* O4TiV (space group P21/m, monoclinic): HISS mean electron mass 1.31 m_e
* CuLaSe3Sr (space group P21/m, monoclinic): SG4 mean electron mass 0.54 m_e
* ZnCdMnNbO6 (space group P1): r2SCAN+rVV10 (remark: doubtful) mean electron mass 1.00 m_e
* BaSe2Zn (space group P42/m, tetragonal): PBEsol mean electron mass 0.30 m_e
* CoGaLiTa (space group F-43m, cubic): r2SCAN+rVV10 mean electron mass 3.16 m_e
* BeS2Zn (space group Pmn21, orthorhombic): PBEsol mean electron mass 0.39 m_e
* La2AgP2O (space group C2/m): HISS+SOC mean electron mass 0.33 m_e
* Br12CsPb4Rb3 (space group Im-3m, cubic): mTASK mean electron mass 0.25 m_e
* brownmillerite-type dicalcium aluminate: r2SCAN mean electron mass 0.49 m_e
* Hf2S6Sn (space group P-31m, trigonal), ultrathin sheet, 1-layer slab: HSE06+D3 mean electron mass 0.36 m_e
* ordered K2.5Na0.5P (space group P3m1, trigonal): PBEsol (remark: doubtful: the gap is so narrow that the bands may be inverted) mean electron mass 0.10 m_e
* CdMgSe3Zn (space group P3m1, trigonal): LDA mean electron mass 0.09 m_e
* F6PbPd (space group R-3m, rhombohedral): r2SCAN mean electron mass 0.72 m_e
* Sc3AlSe4Te2 (space group C2): rVV10 (remark: doubtful) mean electron mass 0.41 m_e
* As2Ba4NPZn2 (space group Pm, monoclinic): r2SCAN (remark: doubtful) mean electron mass 0.33 m_e
* In2Te5(II) (space group C2/c), sheet, 1 layer: rVV10 mean electron mass 0.43 m_e
* InAlGaN3 (space group Pmn21): r2SCAN mean electron mass 0.19 m_e
* Li2MgSSe3Sn (space group Pc, monoclinic): r2SCAN mean electron mass 0.40 m_e
* Ba4H3N3Sr2 (space group C2/m, monoclinic): PBEsol (remark: doubtful) mean electron mass 0.53 m_e
* AsBeHSr (space group P3m1, trigonal): HSE06 mean electron mass 0.54 m_e
* GaIn2N5Sc2 (space group C2/m, monoclinic): r2SCAN+rVV10 (remark: doubtful) mean electron mass 0.52 m_e
* O4S3TeZr4 (space group I4mm, tetragonal): rev-vdW-DF2 (remark: doubtful) mean electron mass 0.42 m_e
* As3B5PSb (space group R3m, rhombohedral): r2SCAN mean electron mass 0.31 m_e
* Al2B3GaN6 (space group P31m, trigonal): PBEsol mean electron mass 0.71 m_e
* I6Rb2Re (space group Fm-3m, cubic): PBEsol (remark: not the ground state) mean electron mass 0.71 m_e
* orthorhombic silicon diphosphide (space group Pnma, orthorhombic), ultrathin sheet, 1-layer slab: HSE06+D3(BJ) mean electron mass 0.25 m_e
* HfMoO4 (space group I41/amd, tetragonal): HISS mean electron mass 1.02 m_e
* BiHO6Se2 (space group Cc, monoclinic), ultrathin sheet, 2L: HSEsol+SOC mean electron mass 1.54 m_e
* CdMgSSe (space group Cm, monoclinic): r2SCAN mean electron mass 0.20 m_e
* Br2Cl2Cs2Mg (space group I4/mmm, tetragonal): MS1 mean electron mass 0.42 m_e
* Ga4SSe2Te (space group Pm, monoclinic): HSE06+D3(BJ) mean electron mass 0.26 m_e
* Rb3Tl3Cl2Br4 (space group Cm): r2SCAN mean electron mass 0.81 m_e